Al3As3In2Sb2 [Imm2] by r²SCAN+D3(BJ) (remark: doubtful: it includes the strain energy of another functional's geometry) → heat of formation -0.35 eV/atom
Nb6PdPt3Ta6 [R3] by GGA-PBEsol → heat of formation -0.36 eV/atom
In2SeSn [Amm2] by BEEF-vdW (remark: doubtful: it includes the strain energy of another functional's geometry) → heat of formation -0.15 eV/atom
Cu5F8In [R-3m] by SCAN (remark: doubtful: it includes the strain energy of another functional's geometry) → heat of formation -1.47 eV/atom
Fe3Pt3V2 [Pmmm] by GGA-PBEsol (remark: doubtful) → heat of formation -0.37 eV/atom
ZnIn5 [Cmmm] by HSE (remark: doubtful: it includes the strain energy of another functional's geometry) → heat of formation 0.05 eV/atom
TeY [P-6m2] by LDA → heat of formation -1.40 eV/atom
Ag2Cs2MgS4Zn [C222] by LDA → heat of formation -0.98 eV/atom
O3Y4 [I4/mmm] by WC → heat of formation -2.61 eV/atom
AsS [Cmc2_1] by r²SCAN+rVV10 (remark: doubtful: it includes the strain energy of another functional's geometry) → heat of formation 0.09 eV/atom [experiment: AsS (α, realgar, P21/c): formation enthalpy -31.8 kJ/mol (298.15 K)]
MgGa2SiAs4 [Ama2] by HSE → heat of formation -0.39 eV/atom
CoMoPt2 [Cmcm] by GGA-PBEsol → heat of formation -0.21 eV/atom
In3Pd12Sn [P4/mmm] by vdW-DF2 (remark: doubtful: it includes the strain energy of another functional's geometry) → heat of formation -0.22 eV/atom
Cd3Mg2Se4Te [Imm2] by r²SCAN → heat of formation -0.97 eV/atom
Al2As3Bi3Ga4 [P3m1] by SevenNet-0 (machine-learned potential) → heat of formation -0.13 eV/atom
CrBiS2 [R-3m] by GGA-PBEsol → heat of formation -0.55 eV/atom